Task: estimate the r2SCAN with half a core hole result for an O atom (neighbours Ga at 1.93 Å (which has 5 O), Zn at 2.08 Å (5 O), In at 2.18 Å (6 O), In at 2.34 Å (6 O)) in amorphous In-Ga-Zn-O (In:Ga:Zn = 3:1:1) (pristine structure from quench run 7, 1 eV line broadening, absolute energy scale set by the measured peak of ZnO) (remark: not checked against measurements; a learned potential made the glass).
Answer: maximum cross-section σ_max of the 1st of 5 O K-edge absorption peaks 0.96 Mb, O K-edge XAS peak cross-section (peak 2 of 5) 0.86 Mb, peak absorption cross section σ_peak at the oxygen K edge (3rd peak out of 5) 0.83 Mb, O K-edge XAS intensity at the top of peak 4 of 5 (as a cross section) 0.88 Mb and O K-edge XAS intensity at the top of peak 5 of 5 (as a cross section) 0.46 Mb

Q: What does r2SCAN with half a core hole give for an O atom (neighbours Zn at 1.92 Å (which has 4 O), In at 2.10 Å (6 O), In at 2.15 Å (6 O), In at 2.25 Å (6 O)) in amorphous In-Ga-Zn oxide (In:Ga:Zn = 2:1:3) (defect-free, quenched sample 1, rearranged to a lower form, 1 eV broadening, energy scale calibrated to ZnO's measured peak) (remark: not checked against measurements; a learned potential made the glass)?
A: The maximum cross-section σ_max of the 1st of 3 O K-edge absorption peaks is 1.15 Mb, the O K-edge XAS peak cross-section (peak 2 of 3) is 0.89 Mb and the peak absorption cross section σ_peak at the oxygen K edge (3rd peak out of 3) is 0.84 Mb.

Task: estimate the r2SCAN with a full core hole result for an O atom (neighbours Zn at 1.90 Å (which has 4 O), Zn at 1.93 Å (4 O), Zn at 1.95 Å (4 O), Zn at 1.97 Å (4 O)) in indium zinc oxide (amorphous, 1 In per 5 Zn) (pristine structure from quench run 5, 1 eV line broadening, absolute energy scale set by the measured peak of ZnO) (remark: not checked against measurements; a learned potential made the glass).
Answer: maximum cross-section σ_max of the 1st of 3 O K-edge absorption peaks 1.00 Mb, O K-edge XAS peak cross-section (peak 2 of 3) 0.49 Mb and peak absorption cross section σ_peak at the oxygen K edge (3rd peak out of 3) 0.52 Mb

Q: What does r2SCAN with a full core hole give for an O atom (neighbours In at 2.08 Å (which has 6 O), In at 2.12 Å (5 O), In at 2.14 Å (5 O)) in amorphous In-Zn oxide (In:Zn = 2:1) (defect-free, quenched sample 4, 1 eV broadening, energy scale calibrated to ZnO's measured peak) (remark: not checked against measurements; a learned potential made the glass)?
A: The maximum cross-section σ_max of the 1st of 3 O K-edge absorption peaks is 1.05 Mb, the O K-edge XAS peak cross-section (peak 2 of 3) is 0.58 Mb and the peak absorption cross section σ_peak at the oxygen K edge (3rd peak out of 3) is 0.67 Mb.

Task: estimate the r2SCAN with a full core hole result for an O atom (neighbours Ga at 1.81 Å (which has 4 O), Zn at 1.93 Å (4 O), In at 2.04 Å (5 O)) in InGaZnO₄ (amorphous, low density, 5.24 g/cm³) (pristine structure from quench run 5, 1 eV line broadening, absolute energy scale set by the measured peak of ZnO) (remark: not checked against measurements; a learned potential made the glass).
Answer: maximum cross-section σ_max of the 1st of 3 O K-edge absorption peaks 1.02 Mb, O K-edge XAS peak cross-section (peak 2 of 3) 0.85 Mb and peak absorption cross section σ_peak at the oxygen K edge (3rd peak out of 3) 0.75 Mb

Q: What does r2SCAN with a full core hole give for an O atom (neighbours Ga at 1.89 Å (which has 4 O), Ga at 1.92 Å (5 O), Ga at 1.94 Å (5 O)) in gallium zinc oxide (amorphous, 5 Ga per 1 Zn) (pristine structure from quench run 7, 1 eV line broadening, absolute energy scale set by the measured peak of ZnO) (remark: not checked against measurements; a learned potential made the glass)?
A: The maximum cross-section σ_max of the 1st of 3 O K-edge absorption peaks is 1.42 Mb, the O K-edge XAS peak cross-section (peak 2 of 3) is 0.85 Mb and the peak absorption cross section σ_peak at the oxygen K edge (3rd peak out of 3) is 0.44 Mb.

Task: estimate the LAK with a full core hole on r2SCAN geometries result for an O atom (neighbours In at 2.06 Å (which has 5 O), Ga at 2.06 Å (5 O), Ga at 2.07 Å (5 O), In at 2.23 Å (6 O)) in amorphous In-Ga oxide (In:Ga = 1:2) (defect-free, quenched sample 5, 1 eV broadening, energy scale calibrated to ZnO's measured peak) (remark: not checked against measurements; a learned potential made the glass).
Answer: maximum cross-section σ_max of the 1st of 3 O K-edge absorption peaks 1.13 Mb, O K-edge XAS peak cross-section (peak 2 of 3) 0.60 Mb and peak absorption cross section σ_peak at the oxygen K edge (3rd peak out of 3) 0.65 Mb

Q: What does r2SCAN with a full core hole give for an O atom (neighbours Zn at 1.89 Å (which has 4 O), Zn at 1.97 Å (4 O), Zn at 2.01 Å (4 O), Zn at 2.06 Å (5 O)) in gallium zinc oxide (amorphous, 1 Ga per 5 Zn) (pristine structure from quench run 1, 1 eV line broadening, absolute energy scale set by the measured peak of ZnO) (remark: not checked against measurements; a learned potential made the glass)?
A: The maximum cross-section σ_max of the 1st of 3 O K-edge absorption peaks is 0.97 Mb, the O K-edge XAS peak cross-section (peak 2 of 3) is 1.06 Mb and the peak absorption cross section σ_peak at the oxygen K edge (3rd peak out of 3) is 0.43 Mb.